Computed values

Crystal; Symmetry; System; Method; Remark; Result
Zn2NBr; P3m1; -; r²SCAN; doubtful: it includes the strain energy of another functional's geometry; formation energy from the elements -0.3 eV atom⁻¹
TiNbO₄; I4̄m2; [110] axis strained uniaxially by +0.8%; r²SCAN; -; magnetic moment 0.1 μ_B/atom
PbSe; -; 2D sheet, +1.2% in-plane biaxial strain; PBEsol; without LO-TO splitting; highest optical phonon frequency at Γ 175 cm⁻¹
Li2TaBiN4; C2/m; -; MACE-MPA-0 (machine-learned potential); -; average volume per atom 12 A^3/atom